{"compound": "clean (100) surface of MgO", "system": "surface Mg atom (bonded to 5 O; 2.2 Å below the adsorbate-free surface's top heavy atom) beside the adsorbed product of the step SiMe3(NMe2) → SiMe3* + NMe2*, adsorbate coverage of 0.71 per nm²", "method": "PBEsol ΔSCF on r2SCAN+rVV10 geometries", "remark": "its lab check passed, but had no case like this; the product may have lower forms", "Mg 2p3/2 relative binding energy (substrate line set to zero) [eV]": 0.42}